Computed values

1. Ba<sub>2</sub>GeO<sub>2</sub>Te<sub>2</sub> (P2<sub>1</sub>/m, monoclinic), (010)-oriented surface, 15.9 Å film: HSE06 ionization potential 5.21 eV
2. NbSe2I2, sheet: vdW-DF-cx ionization potential 5.13 eV